Calculated properties

Formula; Theory; Remark; Segregation energy from the energetically most favorable site in bulk iridium (negative if exothermic) [eV]
F diffusion along the Σ5 (001) twist grain boundary in fcc Ir; r2SCAN meta-GGA; this method missed its lab check; -1.60